First-principles data

compound  space group  system  method  mean density of states in a window of roughly ±0.2 eV centred on EF [states/eV per atom]  half-trace of the in-plane stress tensor (compression negative) [GPa]
cubic Zn7Pt  Fm-3m  under biaxial strain of +1.5% in the (110) plane, other dimensions fixed  WC  0.226  3.933